{"compound": "pristine C54-TiSi2(001)", "system": "bis(tert-butylimido)bis(dimethylamido)molybdenum adsorbed, 1.57 nm² surface unit cell", "method": "transition-state theory on r2SCAN+rVV10", "remark": "not checked against measurements; includes a rearrangement of the surface; the adsorbed molecule has a nearly broken bond; the slab has a lower form", "activation energy for molecular desorption from the Arrhenius equation at 250 °C [eV]": 3.67, "log10 of the prefactor of molecular desorption in s⁻¹ at 250 °C": 24.6, "150 °C rate constant for desorption as the intact molecule, as log10(k/s⁻¹)": -19.2, "250 °C rate constant for desorption as the intact molecule, as log10(k/s⁻¹)": -10.8, "350 °C rate constant for desorption as the intact molecule, as log10(k/s⁻¹)": -5.2, "450 °C rate constant for desorption as the intact molecule, as log10(k/s⁻¹)": -1.1}
{"compound": "a Si dangling bond (backed by three Si) near the interface of HfO2/SiO2 on Si(001)", "system": "0.6 Å into the Si from interface 4, the lower (001) face of Si against SiO2, total charge 0, reaction: Si-H → bare Si + H on a nearby anion", "method": "HISS", "remark": "one path at one site in one model; the same calculation in HSE06 missed its lab check", "ΔE‡ (forward) [eV]": 2.43}
{"compound": "cubic zinc(II) selenide", "system": "Be_Zn defect, neutral charge state", "method": "GGA-PBEsol", "remark": "a lower structure may have been missed; this charge state may not be the stable one", "Be–Se distance to the 4 nearest Se neighbors [angstrom]": 2.27, "Be–Se stretching force constant for the 4 nearest Se neighbors [eV/Å²]": 3.1}
{"compound": "reaction Ni(EtCp)* → Ni* + (EtCp)* on Si-terminated NiSi2(111)", "method": "harmonic transition-state theory on optB88-vdW//rev-vdW-DF2", "remark": "the same calculation in rev-vdW-DF2 missed its lab check on barriers", "log₁₀ of the forward rate constant kf (s⁻¹) at 200 °C": 6.0, "log₁₀ of the forward rate constant kf (s⁻¹) at 300 °C": 7.2, "log₁₀ of the forward rate constant kf (s⁻¹) at 400 °C": 8.1, "log10(k_rev/s⁻¹) at 300 °C, per site at unit coverages": 9.0}
{"compound": "D022 Ni3V", "system": "(110) single crystal, transport along [1-11], fully diffuse surface scattering (p = 0)", "method": "r2SCAN + a Boltzmann size-effect model", "remark": "not checked against measurements; its bulk resistivity comes from a calculation that missed its lab check", "ρ_film (5 nm, 295 K) [uOhm cm]": 24.6, "ρ_film (10 nm, 295 K) [uOhm cm]": 18.9, "ρ_film (20 nm, 295 K) [uOhm cm]": 15.8}
{"compound": "MFM capacitor of tetragonal (P4mm) PbTiO3 (001) with its TiN(001) top and bottom electrodes shorted", "system": "16 cation planes thick, ending in TiO2 below and PbO above, rock-salt TiN strained to fit the film, abrupt single-domain model, at the top electrode", "method": "spin-polarized r2SCAN+rVV10 on geometries relaxed without spin", "remark": "the same calculation in r2SCAN+rVV10 missed its lab check; the electrode is strained by up to 8.1%; sensitive to the k-mesh; carriers spilled into the film in r2SCAN+rVV10, so barriers and fields reflect a pinned band edge, not the interface; includes any change in the interface's bonding", "electron barrier with polarization pointing away from the electrode minus that with it pointing toward the electrode [eV]": 0.09}
{"compound": "amorphous InGaZnO4", "system": "In atom (bonded to 5 O; 3.02 Å from the defect) at interstitial H (charge -1; as a hydroxyl; nearest metals Ga at 2.2 Å, Ga at 2.5 Å, Ga at 2.7 Å, Zn at 2.8 Å and In at 3.0 Å)", "method": "r²SCAN", "remark": "such values missed their lab check, which had only other elements; a learned potential made the glass; metals trap two of the electrons, and in HSE06 such forms are almost never as stable as charge +1; includes a lasting rearrangement of the glass", "indium-115 quadrupolar coupling C_Q [MHz]": 224, "EFG asymmetry parameter η": 0.85}
{"compound": "free-standing ZrO2 slab (parent phase: monoclinic P21/c, orientation: (-101), cation layers: 8)", "system": "surface oxygen replaced by fluorine (2 F per O), 1 O exchanged per side per 35 Å²", "method": "r2SCAN+rVV10", "remark": "not checked against measurements", "eff. coordination no., cation layer 1 from the surface, avg. of both faces": 5.6, "eff. coordination no., cation layer 2 from the surface, avg. of both faces": 6.7, "eff. coordination no., cation layer 3 from the surface, avg. of both faces": 6.7, "eff. coordination no., cation layer 4 from the surface, avg. of both faces": 6.7}
{"compound": "fluorinated (001) surface of monoclinic HfO2 with a bridging F coverage of 7.6 nm⁻²", "system": "surface O atom (bonded to 2 Hf; 0.2 Å below the surface's top heavy atom; one of 4 alike)", "method": "HSE06 ΔSCF on r2SCAN+rVV10 geometries", "remark": "its lab check passed, but had no case like this; one of several forms of this termination; the surface is metastable, as it has a lower form", "O 1s photoelectron peak position on a vacuum-referenced binding-energy scale calibrated with one experimental line [eV]": 535.69, "EB(O 1s) − EB(substrate O 1s) [eV]": -0.79}
{"compound": "low quartz (silicon dioxide)", "system": "Pb_Si defect, overall spin moment 0 μB when the defect charge is 0, 1 μB when it is -1", "method": "DD-r2SCAN", "remark": "one vibration describes it poorly; such values missed their lab check", "Huang–Rhys factor in charge state 0, starting from the geometry of charge state -1": 88, "effective vibrational energy ħΩ of the charge 0 state along the 0/-1 configuration coordinate [meV]": 17, "Huang–Rhys factor in charge state -1, starting from the geometry of charge state 0": 58, "effective vibrational energy ħΩ of the charge -1 state along the 0/-1 configuration coordinate [meV]": 21, "emission bandwidth at 0 K for electron capture by a center of charge 0 [eV]": 0.51, "emission FWHM at 0 K for hole capture in charge state -1 [eV]": 0.61}
{"compound": "vanadium-doped 2H-MoSe2 (P63/mmc) at a doping level of 5.0×10²⁰ atoms/cm³ (3.12% Mo-site substitution)", "system": "layered bulk, neutral dopants in a periodic supercell, undoped r2SCAN+rVV10 lattice parameters, without SOC", "method": "r2SCAN on r2SCAN+rVV10 geometries", "remark": "not checked against measurements", "band velocity at EF normalised to the undoped value after correction for band folding by the dopant array": 0.95, "Fermi-surface spectral weight of the unfolded band [%]": 74, "relative V weight in the band's Fermi-surface states [%]": 11, "projection of the pristine host band onto the atom the dopant replaces, at the Fermi surface [%]": 2.2}
{"compound": "step from cyclo[CCH2CH2CHCH(O)CH2CH2CH]* and O* (initial state) to cyclo[CCCH2CH2CH(O)CHCH2CH2]* and OH* (final state) on the Ir(211) facet", "method": "RPBE//rev-vdW-DF2", "E_act vs. separately adsorbed reactants [eV]": 1.90}
{"compound": "the gas-phase reaction ZrEt(OMe)3 → Zr(OMe)3 + Et", "method": "a collision-limit estimate on r2SCAN-D4//PBE0-D3(BJ)", "remark": "not checked against measurements", "common logarithm of an upper bound on the high-pressure-limit rate constant in s⁻¹ at 200 °C": -7.7, "common logarithm of an upper bound on the high-pressure-limit rate constant in s⁻¹ at 300 °C": -2.8, "common logarithm of an upper bound on the high-pressure-limit rate constant in s⁻¹ at 400 °C": 0.6}
{"compound": "the reaction CH3F* → CH3* + F* on Si-terminated hexagonal MoSi2(10-11)", "method": "optB88-vdW//rev-vdW-DF2", "remark": "the same calculation in rev-vdW-DF2 missed its lab check", "activation barrier relative to the adsorbed reactant [eV]": 0.71, "transition-state energy relative to the gas-phase reactant [eV]": 0.42}
{"compound": "amorphous Al2O3 surface with OH at an areal density of 7.2 nm⁻²", "system": "O atom (bonded to H and Si, and to Al of the surface) of intact adsorbed SiMe3(OH), coverage = 0.90/nm2", "method": "PBEsol ΔSCF on r2SCAN+rVV10 geometries", "remark": "not checked against measurements; one small patch, and a learned potential made the glass; the surface is metastable, as it has a lower form", "core-level O 1s binding-energy shift (relative to O bonded to H and Si in gaseous SiMe3(OH)) [eV]": 0.84}
{"compound": "gas-phase dissociative electron attachment e⁻ + HMe-amd → CH3NCCH3⁻ + NHMe", "system": "parent molecule: N,N'-dimethylacetamidine", "method": "PBE0-D3(BJ)//ωB97X-D3(BJ)", "remark": "not checked against measurements", "thermochemical threshold at 0 K [eV]": 3.39}
{"compound": "zinc-blende GeSi", "space_group": "F-43m", "system": "Gd on Ge's site", "method": "r²SCAN", "number of unpaired electrons outside 4f shells in charge state +1": 0.0, "number of unpaired electrons outside 4f shells in charge state 0": 1, "number of unpaired electrons outside 4f shells in charge state -1": 0.0}
{"compound": "B substituting for Si at the coincidence interface of C54 TiSi2(001) with Si-terminated 3C-SiC(111)", "system": "substituting on the most compressed Si site, one solute atom per 0.59 nm², matched at 3:7 surface cells, rotated by 10.7°, SiC strained by 1.6% and 1%, with a the shortest axis and c the longest", "method": "r²SCAN", "remark": "not checked against measurements; an idealized interface, with no sites tried inside the SiC; the solute relaxes over 1 Å off that site", "E_seg relative to a substitutional site in bulk TiSi2 (negative if bound) [eV]": -0.95}
{"compound": "zinc-blende aluminium phosphide", "system": "Zr_Al defect, +1 charge state, 1 × 10²⁰ defects per cm³, excluding phonon scattering by free carriers", "method": "PBEsol (partly with r2SCAN force constants) + T-matrix and Boltzmann transport", "remark": "the same calculation in r2SCAN missed its lab check on dopants that give free carriers; from a small supercell, whose images affect the defect strongly", "average inverse relaxation time for phonon-defect scattering at 1 THz (mass term only) [ns⁻¹]": 0.29, "average inverse relaxation time for phonon-defect scattering at 1.5 THz (mass term only) [ns⁻¹]": 2.2, "average inverse relaxation time for phonon-defect scattering at 2 THz (mass term only) [ns⁻¹]": 14, "average inverse relaxation time for phonon-defect scattering at 3 THz (mass term only) [ns⁻¹]": 120, "average inverse relaxation time for phonon-defect scattering at 4 THz (mass term only) [ns⁻¹]": 47, "average inverse relaxation time for phonon-defect scattering at 6 THz (mass term only) [ns⁻¹]": 34}
{"compound": "non-crystalline In–Ga–Zn oxide with [In]:[Ga]:[Zn] = 1:1:2", "system": "Ga atom (bonded to 4 O; 3.72 Å from the defect) at an O vacancy (charge 0; the missing O was bonded to 1 In, 1 Ga and 2 Zn; nearest metals Zn at 1.6 Å, Zn at 1.7 Å, In at 2.1 Å, Ga at 2.9 Å and Ga at 3.7 Å)", "method": "HSE06 on r2SCAN geometries", "remark": "such values missed their lab check; a learned potential made the glass; includes a lasting rearrangement of the glass", "C_Q(⁷¹Ga) [MHz]": -22.5}
{"compound": "diffusion of the W self-interstitial along the coincidence interface of tetragonal WSi2(110) with N-terminated TiN(111)", "system": "matched at 4:9 surface cells, rotated by 0.2°, TiN strained by 1.2% and 0.4%", "method": "r²SCAN", "remark": "this method missed its lab check; an idealized interface", "migration energy along [-111] [eV]": 2.51, "migration energy in the plane, orthogonal to [-111] [eV]": 2.51}
{"compound": "two-atom system of uncharged Tc and Pb in free space", "system": "state: lowest found, energy reference: free atoms", "method": "scalar-relativistic CCSD(T)", "remark": "not checked against measurements", "interaction energy ΔE_int at 0.5 Å [eV]": 4005.7, "interaction energy ΔE_int at 0.6 Å [eV]": 2219.8, "interaction energy ΔE_int at 0.7 Å [eV]": 1291.8, "interaction energy ΔE_int at 0.8 Å [eV]": 765.2, "interaction energy ΔE_int at 0.9 Å [eV]": 467.2, "interaction energy ΔE_int at 1 Å [eV]": 295.7}
{"compound": "gas-phase DEA channel AsCl2(NCO) + e⁻ → AsCl2⁻ + NCO", "method": "B2GP-PLYP-D3(BJ)//ωB97X-D3(BJ)", "remark": "not checked against measurements; a ground state's spin is unsure", "thermochemical threshold at 0 K [eV]": 1.65}
{"compound": "gaseous Al(allyl)3", "system": "name: tris(allyl)aluminium", "method": "ωB97M-V without VV10//ωB97X-D3(BJ)", "permanent electric dipole moment [D]": 0.32}